Calculated properties

Q: What does r²SCAN give for Fe2K3O4 (space group Fddd)?
A: The density ρ is 3.45 g/cm³ and the cohesive energy of the solid is 4.16 eV atom⁻¹.